At the transition-state theory on rev-vdW-DF2//r2SCAN+rVV10 level, the etch step H(g) → H (on its neighbour C), with the surface's C-C parted (the first reaction of H• near the C-C back bond of (*C)2(*CH)CH) on C(100)-(2×1):H diamond, singly H-terminated dimer atoms (surface area of 1.01 nm² per cell) (remark: r2SCAN+rVV10 missed its lab check on barriers; another bond may react more easily; semilocal DFT tends to lower or remove radicals' barriers) shows a lg(r/s⁻¹) per free surface site at 25 °C, starting from the gas at a pressure of 1 Torr of -18.5, a lg(r/s⁻¹) per free surface site at 250 °C, starting from the gas at a pressure of 1 Torr of -8.6 and a lg(r/s⁻¹) per free surface site at 600 °C, starting from the gas at a pressure of 1 Torr of -3.3.

At the HSE06 on r2SCAN geometries level, an O atom (neighbours Ga at 1.96 Å (which has 4 O), Ga at 1.96 Å (4 O), In at 2.19 Å (5 O), Zn at 2.21 Å (5 O); 3.25 Å from the defect) at interstitial H (charge -1; as H on metal; nearest metals In at 1.8 Å, In at 3.0 Å, Ga at 3.1 Å, Ga at 3.2 Å and Ga at 3.2 Å) in a-InGaZnO (In:Ga:Zn = 1:4:1) (remark: such values missed their lab check; a learned potential made the glass; usually not the lowest form at this charge; includes a lasting rearrangement of the glass) shows a nuclear quadrupole coupling constant C_Q of ¹⁷O of -3.33 MHz and a η$_{Q}$ of 0.65.

At the r2SCAN on HSE06 geometries level, a pair made of Be on the B site and Be on the B site in hexagonal boron nitride (at the measured lattice, charge +1, spin 3/2, about C1 symmetry, nucleus: N with 2 B at 1.45 Å and 1 Be at 1.66 Å, 2.68 Å from the atom with the most spin) (remark: in a test radical the isotropic part was over 25% off the all-electron value) shows a ¹⁴N Fermi contact hyperfine constant of 10.7 MHz and an axial part b of the ¹⁴N hyperfine interaction (A∥ = a$_{iso}$ + 2b) of 7.00 MHz.

At the r2SCAN level, N on Si's site with added H near the interface of pseudomorphic Si0.75Ge0.25 on Si(001) (z = 7.9 Å into Si$_{0.75}$Ge$_{0.25}$, with z = 0 at interface 1) (remark: one site in one model; not checked against measurements) shows an E$_{bind}$ of H (isolated-atom reference, positive = stable against loss of the atom), same charge +1 with and without the atom of 2.25 eV and an E$_{bind}$ of H (isolated-atom reference, positive = stable against loss of the atom), same charge -1 with and without the atom of 2.11 eV.

According to r2SCAN, a Co interstitial defect in orthorhombic MgZnO$_{2}$ (Pmc2$_{1}$) (alloy with ordered site occupancies) (remark: a lower state may be missing) has a number of unpaired spins in charge state +2 of 3, a number of unpaired spins in charge state +1 of 2, a number of unpaired spins in charge state 0 of 1, an on-site magnetic moment of Co in the +2 charge state, integrated over the PAW sphere of 2.61 Bohr magnetons, an on-site magnetic moment of Co in the +1 charge state, integrated over the PAW sphere of 1.87 Bohr magnetons and an on-site magnetic moment of Co in the 0 charge state, integrated over the PAW sphere of 1.11 Bohr magnetons.

According to PW6B95-D3(BJ)//ωB97X-D3(BJ), the entrance-channel complex of the gas-phase MoO(OH)$_{3}$Cl + H$_{2}$O → MoO(OH)$_{4}$ + HCl protolysis (spin multiplicity 1) (remark: not checked against measurements) has a ΔH(298 K) relative to separated reactants of -45.9 kJ/mol.

According to transition-state theory with Eckart tunneling on ωB97M-V//ωB97X-D3(BJ), the gas-phase ligand-exchange reaction RuOF$_{4}$ + AlI$_{3}$ → RuOF$_{3}$I + AlFI$_{2}$ (remark: not checked against measurements; in ωB97M-V at 300 °C it's limited by collisions, so only an upper bound; overstated, as the saddle lies below the reactants) has a decadic logarithm of the reaction rate constant in cm³ per molecule per second at 100 °C in the high-pressure limit of -9.7, a decadic logarithm of the reaction rate constant in cm³ per molecule per second at 200 °C in the high-pressure limit of -9.7, a decadic logarithm of the reaction rate constant in cm³ per molecule per second at 300 °C in the high-pressure limit of -9.6 and a decadic logarithm of the reaction rate constant in cm³ per molecule per second at 400 °C in the high-pressure limit of -9.6.

According to r2SCAN+rVV10, a slab model of the orthorhombic Pca21 ZrO$_{2}$ (110) surface (free-standing, 8 cation layers) (polar axis: c, substitution: 3 O → 2 N, substitutions per face per cell: 1, cell area: 37 Å²) (remark: not checked against measurements) has a surface stress component perpendicular to the 5.08 Å axis (positive in tension) of 2.98 N/m.

According to r2SCAN, the Cu-F pair (Cu on Ru's site and F off-centre on a vacant Ru site) in Ru (P63/mmc) (96-site supercell) has a Cu–F distance in the lowest-energy configuration found of 2.23 Å.

According to r2SCAN, Mg and Ti co-doped wurtzite AlN (8.33% and 8.33% of cation sites, respectively) ((0001)-oriented film at +3% biaxial strain, single Al$_{40}$Mg$_{4}$Ti$_{4}$N$_{48}$ special quasirandom structure, lowest unconstrained polarization-switching path found for 48 formula units) (remark: not checked against measurements) has a polarisation switching barrier of 64.9 meV per formula unit.

At the r2SCAN+rVV10//rev-vdW-DF2 level, the reaction Co(tmeda)Cl2(g) + 2/3 NH3(g) → Co(s) + CH3N(CH3)CHCHN(CH3)CH3(g) + H2(g) + 1/3 N2(g) + 2 HCl(g) (tmeda: tetramethylethylenediamine) (remark: this method missed its lab check, putting depositions too far uphill) shows an electronic reaction energy ΔE$_{r}$ of 3.35 eV, a ΔG at 200 °C with each gas at 1 bar of 1.11 eV, a ΔG at 300 °C with each gas at 1 bar of 0.74 eV and a ΔG at 400 °C with each gas at 1 bar of 0.38 eV.

At the HSE06 on r2SCAN+rVV10 geometries level, layered hexagonal AlN co-doped with 8.33 cat% Mg and 8.33 cat% Hf, held flat (wz (0001) in-plane lattice, ε$_{∥}$ = -3%, 1 SQS, Al$_{40}$Mg$_{4}$Hf$_{4}$N$_{48}$) (remark: not checked against measurements) shows a relative energy with respect to the wurtzite film of 556.9 meV per formula unit.

According to r2SCAN+rVV10, polar orthorhombic Hf$_{0.5}$Zr$_{0.5}$O$_{2}$ (space group 29) with cation-site Sr at 3.12% and compensating O vacancies on 1.56% of the O sublattice (Zr$_{16}$Hf$_{15}$SrO$_{63}$ SQS (one configuration), (111) film strained biaxially by 0%, collective polarization reversal, o-t-o path) has an average relative displacement of anions and cations on polarization reversal of 0.531 Å and a path-averaged dynamical charge of the anion of -1.96 e.

According to rev-vdW-DF2, CH$_{3}$C(CH$_{2}$)(CH$_{3}$)N adsorbed on the Si-terminated TaSi$_{2}$(10$\bar{1}$2) surface precovered with 15.7 Si atoms/nm² (in-plane cell area 1.53 nm²) (remark: the layer rearranges into a lower form than its reference; the layer has a lower arrangement that the search missed; the layer is metastable) has a shortest interfacial C–Si bond, adsorbate C to surface Si of 1.93 Å, a shortest interfacial N–Si bond, adsorbate N to surface Si of 1.74 Å, a longest C–C bond in the adsorbed species of 1.57 Å and a d(C–N) in the adsorbate of 1.49 Å.

At the optB86b-vdW level, a bilayer of α-In2Se3-type In2S3 (fourfold side down) on α-In2Se3-type In2S3 (fourfold side up) sliding from AcBbA BaAcB to AcBbA CbBaC stacking (stacking order: bottom → top, anions: uppercase) (remark: not checked against measurements; a layer's own planes slip at some shifts, so it may keep its form only by symmetry; this method probably binds layers somewhat too strongly) shows an interlayer binding energy (in AcBbA CbBaC stacking) of 19.02 meV/Å².

According to r2SCAN molecular dynamics, one impact of a neutral 50 eV Ar atom on hydroxylated monoclinic HfO$_{2}$($\bar{1}$11) with 2.3 terminal OH and 2.3 bridging OH per nm² (incident along the normal, aimed at a point 0.1 Å from the highest Hf atom, on a line that passes 1.78 Å from O 0.7 Å below the top and 0.10 Å from Hf 1.7 Å below the top, slab at 0 K) (remark: not checked against measurements; the pseudopotentials make the closest collision's repulsion too high; a longer run might end differently; one trajectory, not a mean) has a final count N$_{broken}$ of broken slab bonds of 0.00.

At the r2SCAN+rVV10 level, the band of the rock of CH3 bonded to N (mixed with the rock of CH3 bonded to C; the lower in wavenumber of 2 such; 4 modes per cell) at the reacting site after the step N-H* + Hf(NEtMe)4 → N-Hf(NEtMe)3* + HNEtMe on (10$\bar{1}$0) face of AlN whose topmost Al atoms each carry one NH$_{2}$ and whose topmost N atoms each carry one H (in-plane cell area of 0.9 nm²) (remark: noisy force constants; the product may have lower forms) shows an intensity-weighted harmonic frequency ΣI_iω_i/ΣI_i of 1119 cm^-1 and a harmonic band position after H → D exchange of 881 cm^-1.

At the PBE0-D3(BJ)//ωB97X-D3(BJ) level, the product-complex minimum on the gas-phase potential energy surface for the protolysis Ni(CH$_{2}$CHCH$_{2}$)$_{2}$ + PH$_{3}$ → Ni(CH$_{2}$CHCH$_{2}$)(PH$_{2}$) + CH$_{3}$CHCH$_{2}$ (spin multiplicity 1) (remark: not checked against measurements) shows a ΔH(298 K) relative to separated reactants of -56.6 kJ/mol.

According to r2SCAN, a Mo interstitial defect in gallium(III) arsenide (spin-polarized, total moment 1 μB at charge state +1 and 0 μB at charge state 0) (remark: from an extrapolated curve; such barriers missed their lab check, and real ones can be far lower) has a classical barrier to hole trapping by the defect in charge state 0, from configuration-coordinate curves of 0.46 eV.

According to RPBE, Si interface diffusion at the Cu(111) ∥ Ru(0001) CSL interface (13:12 lattice match, 16.1° rotation, strains of -2.7% and -2.7% in Ru) (remark: the same calculation in r2SCAN missed its lab check; an idealized interface) has a Q = E$_{f}$ + E$_{m}$ along [$\bar{1}$01] (E$_{f}$ = 0 if no defect must form) of 1.30 eV, a Q = E$_{f}$ + E$_{m}$ along [1$\bar{2}$1] (E$_{f}$ = 0 if no defect must form) of 1.30 eV, a change in diffusion activation energy from bulk to boundary (direction of lowest activation energy) of -0.26 eV and a lowest grain-boundary diffusion activation energy relative to bulk, including the segregation energy of -0.76 eV.

According to r2SCAN+rVV10, the band of the skeletal bend at C bonded to three C and N (mixed with the skeletal bend at Mo bonded to three N and O; rock of CH3 bonded to C; one mode per cell) at the reacting site after the step O-H* + Mo(NtBu)2(NMe2)2 → O-Mo(NtBu)2(NMe2)* + HNMe2 on α-cristobalite SiO2(101) with 4.9 single silanols per nm² (1.6 nm² cell) (remark: not checked against measurements; the product may have lower forms) has an IR intensity per cell with the field normal to the surface of 0.6 km/mol.

According to HSE06 on r2SCAN geometries, a Ga atom (bonded to 4 O; 2.82 Å from the defect) at interstitial H (charge +1; as a hydroxyl; nearest metals In at 2.5 Å, In at 2.6 Å, In at 2.7 Å, Ga at 2.8 Å and Ga at 2.8 Å) in amorphous indium gallium oxide with an atomic In:Ga ratio of 1:1 (remark: such values missed their lab check; a learned potential made the glass; includes a lasting rearrangement of the glass) has a ⁷¹Ga QCC (C_Q) of 16.2 MHz.

At the r2SCAN+rVV10 on r2SCAN geometries level, cleavage along the (110) plane of tetragonal ruthenium(IV) oxide (P4$_{2}$/mnm) (rutile-type, interlayer spacing 0.70 Å at the cleavage plane, O as the top layer of each surface) (remark: not checked against measurements) shows a Griffith work of fracture after relaxation in a 1×1 in-plane cell (both fracture surfaces together) of 3.34 J/m2.

According to r2SCAN-D4/SMD//B3LYP-D4 with no outer waters and a literature proton hydration energy, the loss of H⁺ from [Ru(C$_{6}$H$_{4}$O$_{2}$)$_{2}$(H$_{2}$O)$_{2}$]⁻ to give [Ru(C$_{6}$H$_{4}$O$_{2}$)$_{2}$(OH)(H$_{2}$O)]²⁻ in aqueous solution (ligand, in any protonation state: catecholate) (remark: the same calculation in ωB97M-V/SMD missed its lab check; the method's mean absolute error on like measurements is 4.0 log units) has an acid dissociation exponent at 25 °C of 10.8.

According to ωB97X-D3(BJ), the transition state for gas-phase ligand exchange between Sn(CH$_{3}$)$_{2}$Cl$_{2}$ and Al(CH$_{3}$)$_{3}$ to give Sn(CH$_{3}$)$_{3}$Cl and Al(CH$_{3}$)$_{2}$Cl (singlet-state reaction) has a bond-forming Al···Cl distance of 2.37 Å and an Al–Cl Mayer bond order (forming bond) of 0.49.

According to RPBE, the Zn-decorated Σ9 (114)[1$\bar{1}$0] symmetric tilt grain boundary in fcc Ir (0.8 solutes per nm² of boundary) (remark: the same calculation in r2SCAN missed its lab check; a lower structure may exist) has a solute segregation energy from its most stable site in bulk Ir to the most favourable segregation site (negative for exothermic segregation) of -0.47 eV.

According to r2SCAN+rVV10//rev-vdW-DF2, the reaction Ni(dmap)2* → Ni(dmap)* + dmap* on Al/Ni-terminated NiAl(110) precovered with 4.9 C2H5 per nm² (1.64 nm² cell, dmap: 1-dimethylamino-2-propoxide) (remark: the same calculation in rev-vdW-DF2 missed its lab check on clean surfaces' barriers; the layer rearranges into a higher form than its reference, and a lower one may exist; the saddle is mainly another motion than the bond's breaking; DFT didn't follow the whole path) has an activation barrier relative to the adsorbed reactant of 0.68 eV.

At the r2SCAN level, a P interstitial defect in orthorhombic titanium disilicide (Cmcm) (stablest site, P sits on Si site and the ousted Si moves off-lattice, P surrounded by 2 Si and 6 Ti atoms, host Si shifted off lattice sites) shows a shortest phosphorus-silicon distance of 2.36 Å, a shortest phosphorus-titanium distance of 2.58 Å and a distance from P to the nearest ideal Si lattice site (vacant) of 0.16 Å.

According to LAK on r2SCAN geometries, an O atom (bonded to 1 In and 3 Zn; 3.32 Å from the defect) at an O vacancy holding one H (charge +1; as H on metal; the missing O was bonded to 1 In and 2 Zn; nearest metals Zn at 1.7 Å, Zn at 1.9 Å, In at 2.2 Å, Zn at 3.3 Å and Zn at 3.5 Å) in amorphous indium zinc oxide with an atomic In:Zn ratio of 1:1 (remark: such values missed their lab check; a learned potential made the glass; the sign means little, as η is near 1) has a nuclear quadrupole coupling constant C_Q of ¹⁷O of -2.23 MHz.

At the HSE06 level, interstitial H near the interface of nitrided SiO2 on 4H-SiC(11-20) (0.2 Å into the 4H-SiC from interface 1, bonded to 1 N at charge +1, bonded to 1 Si at charge -1) (remark: one site in one model; a metastable level; this method missed its lab check) shows a (0/-1) charge transition level above the VBM of 4H-SiC of 1.20 eV, a 0/-1 defect level measured down from the conduction-band bottom of 4H-SiC of 1.94 eV, a 0/-1 trap level above the valence band edge of amorphous SiO$_{2}$ of 3.73 eV and a (0/-1) charge transition level below the CBM of amorphous SiO$_{2}$ of 3.74 eV.

According to ωB97M-V//r2SCAN+rVV10, the reaction Cd* + F* + Zn(C2H5)2(g) → Cd(C2H5)* + ZnF(C2H5)(g) at a top Cd atom (originally bonded to 7 F) on CdF$_{2}$(111) (surface area of 1.50 nm² per cell) (remark: not checked against measurements; a state may be metastable) has a reaction energy of the ligand's uptake of 0.95 eV.

At the r2SCAN+rVV10//rev-vdW-DF2 level, Al(CH$_{3}$CH(CH$_{2}$)CH$_{3}$)3Cl* → Al(CH$_{3}$CH(CH$_{2}$)CH$_{3}$)3* + Cl* on the Al/Ru-terminated RuAl(110) surface (remark: this method puts whole depositions too far uphill; the slab's lower magnetic state isn't used) shows a ΔE of reaction with adsorbates at infinite separation of -1.08 eV.